DFT results

[DFT-r2SCAN] Al2InGa3Sb6 [P31m], (10-10) surface, 19.7 Å film: IP = 4.8 eV
[revPBE] CdSnF6 [R-3], neutral Cd-on-Sn antisite, under +1.2% of biaxial strain in the (0001) plane, 32-atom cell: maximum atom-resolved spin moment = 0.300 μB
[MACE-MPA-0 (machine-learned potential)] wurtzite AlN, neutral H interstitial defect, 48-atom cell, Al-rich growth conditions: defect formation energy = 2.2 eV
[DFT-PBEsol] (11-20) trigonal In2AlNP2 surface [P3m1], t_film = 3.8 Å: computed E_g^dir = 1.884 eV
[DFT-PBEsol] trigonal intermetallic PdNiIn3 [P3m1]: bulk elastic modulus = 110 GPa
[HSEsol] (111) cubic Ag2O surface [Pn-3m], t_film = 10.9 Å: IP = 5.8 eV
[PBE+D3(BJ)] tetragonal tin lead oxide SnPbO2 [P4mm]: bulk elastic modulus = 38 GPa
[DFT-HSE06] (11-20) trigonal gallium aluminum arsenide GaAlAs2 surface [P3m1], t_film = 6.0 Å: computed electronic band gap = 1.5 eV
[DFT-PBEsol] trigonal indium scandium aluminum nitride InScAl4N6 [P3m1], neutral N vacancy (site 5 of 6), 36-atom supercell, referenced to the pure elements: defect formation energy = 4.3 eV
[DFT-r2SCAN] orthorhombic intermetallic Mn2PtNi [Cmmm]: density of states N(E) averaged over approximately E_F ± 0.4 eV = 0.318 states/eV per atom, spin polarization near the Fermi level = -10.06 %, maximum atom-resolved spin moment = 3.882 μB
[PBE0@PBE] monoclinic Sb4SSeTe4 [Cm]: computed electronic band gap = 0.9 eV
[DFT-HSE06] (11-20) wurtzite HgSe surface [P63mc], t_film = 4.3 Å: IP = 6.0 eV; vs measured: HgSe (F-43m): ionisation energy 5.8 eV (photoelectric threshold)
[DFT-PBE] Cs2PtF6 [Fm-3m], O substituting for F, 16.7% O: cell spin magnetic moment = 1 μB, maximum atom-resolved spin moment = 0.662 μB
[DFT (LDA)] rhombohedral MoS2, isolated sheet, 3 monolayers (remark: doubtful): electron affinity (EA) = 4.4 eV; vs measured: MoS2 (P63/mmc): electron affinity 4 eV
[vdW-DF2] trigonal Pt3Se4Te2 [P-3m1], neutral Pt vacancy (next to 3 Se and 3 Te), 36-atom supercell, referenced to the pure elements (remark: doubtful: it includes the strain energy of another functional's geometry): defect formation energy = 0.4 eV
[r2SCAN+rVV10] trigonal calcium lead iodide CaPb3I8 [P-3m1]: cell volume per atom = 42 Å^3/atom